Cu on Zn's site next to interstitial H in wurtzite ZnO (P63mc) (charge +1, spin 1/2, about Cs symmetry, nucleus: Zn with 4 O at 1.96 to 1.98 Å, 3.37 Å from the atom with the most spin, mean of 2 alike) was studied in PBEsol on HSE06 geometries, where its ⁶⁷Zn electric quadrupole coupling e²qQ/h equals 5.57 MHz and its Voronoi spin population of the atom equals 0.003 electrons.